We ran r²SCAN+rVV10 on rescaled rev-vdW-DF2 geometries on O in place of one Al atom in the top plane of the Al-terminated θ-CuAl2(001) surface (O relaxes off the site) (remark: the same calculation in rev-vdW-DF2 missed its lab check on pure metals; metastable, as the impurity lies lower away from the site) and found that its substitution energy (O taken from gaseous H2O minus H2, Al returned to solid Al) is -0.85 eV and its segregation energy (from the like site 4.7 Å deep, negative if this site is favored) is -0.28 eV. We ran r²SCAN on r²SCAN+rVV10 geometries on an N atom (bonded to 3 C; one of 2 alike) of intact adsorbed 1,3-dimethylimidazol-2-ylidene on bare Cu(111) surface (1.14 nm⁻² coverage) and found that its Bader charge of N (ground state) is -1.33 e. We ran r²SCAN on 3C-SiC (F-43m) with N on 0.926% of the C sites (4.5×10²⁰ cm⁻³) (periodic array of neutral dopants, at the undoped r2SCAN lattice, no spin-orbit coupling) (remark: not checked against measurements) and found that its Fermi level above the conduction band edge is 0.296 eV. We ran ωB97M-V//ωB97X-D3(BJ) on the gas-phase reaction Ru(EtCp)(dmpd) + Si(OH)(NH2)3 → Ru(OSi(NH2)3)(EtCp) + Hdmpd (second reactant: a molecular model of a silanol on nitride; surface modeled: silicon nitride; Hdmpd: 2,4-dimethyl-1,3-pentadiene, dmpd: 2,4-dimethylpentadienyl) and found that its Eckart tunneling factor at the highest transition state (100 °C) is 1, its Eckart tunneling factor at the highest transition state (200 °C) is 1, its Eckart tunneling factor at the highest transition state (300 °C) is 1 and its Eckart tunneling factor at the highest transition state (400 °C) is 1. We ran r²SCAN on interstitial Ge diffusion in tetragonal MoSi2 (molybdenum disilicide) (I4/mmm) (remark: not checked against measurements; a lower, disordered structure isn't counted) and found that its migration barrier (within the (001) plane) is 0.79 eV and its migration barrier (in all three dimensions) is 2.74 eV. We ran r²SCAN on an In atom (bonded to 5 O; 3.50 Å from the defect) at an O vacancy holding two H (charge 0; as two H on metals; the missing O was bonded to 1 In, 1 Ga and 1 Zn; nearest metals Ga at 1.8 Å, Zn at 2.2 Å, In at 2.3 Å, Zn at 2.8 Å and Ga at 3.6 Å) in InGaZnO4 in the amorphous state (remark: such values missed their lab check, which had only other elements; a learned potential made the glass; includes a lasting rearrangement of the glass) and found that its quadrupole coupling C_Q of ¹¹⁵In is 215 MHz and its field-gradient asymmetry η is 0.63. When the etch step (*Ge)(*GeH)2GeH + HF(g) + NH3(g) → (*Ge)(*GeH)2GeF + H2(g) + NH3(g) (HF replacing H, with NH3 as the proton's relay) on H-terminated Ge(110) (one H per surface Ge atom) (lateral cell size: 1.36 nm²) is calculated with RPBE//r²SCAN+rVV10 (remark: not checked against measurements), the co-adsorption energy of both molecules before reaction (negative if bound) is -0.49 eV, the reaction energy (from the separated reactants to the separated products) is -0.34 eV, the reaction energy (from the separated reactants to the adsorbed products, before desorption) is -0.33 eV and the desorption energy of both gaseous products is -0.02 eV. We ran r²SCAN on r²SCAN+rVV10 geometries on the reaction B-N + NH3 → B-NH2 + H-N of one molecule with one B-N bond in amorphous BN with sp² bonding (attack at the B of one BN3 unit, 1.5 Å bond taken as typical, leaving N shared by 3 B at 114° and 115° to this bond) (remark: barely checked against measurements; the glass is a bond-switching model; other bonds change too; probably about 0.2 eV too low, to judge by coupled cluster on molecules; the highest of 2 saddles; includes the molecule's move from another atom, where it may react more easily) and found that its activation barrier (from the molecule's lowest state beside the bond) is 1.73 eV. When the gas-phase dissociation InMe2(SH) → InMe(SH) + CH3 is calculated with PBE0-D3(BJ)//ωB97X-D3(BJ) (remark: not checked against measurements), the bond dissociation energy at 0 K is 2.57 eV. When substitutional N at the O site in a-InGaZnO with In:Ga:Zn = 5:1:6 (site: O, original coordination: 2 Zn (2.02, 2.03 Å) + 2 In (2.17, 2.19 Å), Fermi level: CBM, reference states: ½N2 and ½O2) is calculated with r²SCAN (remark: a learned potential made the glass; not checked against measurements, and a related check on crystals missed; one site in one model), the formation energy (charge +1) is 4.91 eV. We ran transition-state theory on HSE06-D3(BJ)//r²SCAN+rVV10 on the reaction Ru(tmm)(CO)3 → Ru(tmm)(CO)2* + CO (Ru(tmm)(CO)3 = tricarbonyl(trimethylenemethane)ruthenium) at a full inhibitor layer of (dimethylamino)trimethylsilane (bound by SiMe3(NMe2) + H* → SiC3H9* + C2H7N; 2.7 per nm²) on amorphous Al2O3 film surface with an areal OH density of 7.2/nm² (10 Pa gas pressure, 1.11 nm² cell) (remark: not checked against measurements; a higher saddle may lie on the way; from a constrained structure, not a true saddle; one patch of a glass that a learned potential made; the slab has a lower form; with estimated vibrations) and found that its Arrhenius activation energy of the reaction from the adsorbed state (250 °C) is 3.30 eV, its log10 of the rate constant of the reaction from the adsorbed state in s⁻¹ (250 °C) is -18.4 and its log10 of the reaction probability per collision (250 °C) is -30.3. We ran transition-state theory on optB88-vdW//r²SCAN+rVV10 on tetrakis(tert-butoxo)hafnium adsorbed on a full inhibitor layer of (dimethylamino)trimethylsilane (bound by SiMe3(NMe2) + H* → SiC3H9* + C2H7N; 2.8 per nm²), less one molecule per cell, on amorphous SiO2 with 4.1 OH per nm² (1.45 nm² cell) (remark: not checked against measurements; one patch of a glass that a learned potential made; the slab has a lower form; with estimated vibrations) and found that its Arrhenius activation energy of molecular desorption (250 °C) is 1.27 eV, its log10 of the rate constant of molecular desorption in s⁻¹ (150 °C) is 5.7, its log10 of the rate constant of molecular desorption in s⁻¹ (250 °C) is 8.6 and its log10 of the rate constant of molecular desorption in s⁻¹ (350 °C) is 10.6. We ran GGA-PBEsol on polar orthorhombic (Pca21) Hf0.5Zr0.5O2 with Mg on 3.12% of the cation sites and compensating vacancies on 1.56% of the O sites (single-domain (111) epitaxial film at -3% in-plane biaxial strain, single Zr16Hf15MgO63 SQS, 1 ∥ long axis, 3 ∥ polarization defined relative to the fluorite phase) (remark: not checked against measurements) and found that its elastic constant C44 is 82 GPa, its elastic constant C55 is 87 GPa and its elastic constant C66 is 121 GPa. We ran PBE0-D3(BJ)//ωB97X-D3(BJ) on the gas-phase dissociative ionization e⁻ + SiH3(CH2tBu) → SiH2(CH2tBu) + H⁺ + 2 e⁻ (remark: not checked against measurements) and found that its thermochemical threshold energy at 0 K is 17.34 eV. We ran B2GP-PLYP-D3(BJ)//ωB97X-D3(BJ) on dissociative electron attachment to gas-phase CH2BrI yielding H⁻ and CHBrI (remark: not checked against measurements) and found that its thermochemical threshold energy at 0 K is 3.52 eV. We ran PBEsol ΔSCF on r²SCAN+rVV10 geometries on a Hf atom (bonded to 4 Cl, and to O of the surface) of intact adsorbed HfCl4 on Ru(0001)-(2×2) with 0.25 ML of O in hcp sites (0.99 nm⁻² coverage) (remark: not checked against measurements; less sure for a transition metal in a compound) and found that its core-level Hf 4f7/2 binding-energy shift (relative to Hf bonded to 4 Cl in gaseous HfCl4, after adding the adsorbate-free surface's work function) is -2.67 eV.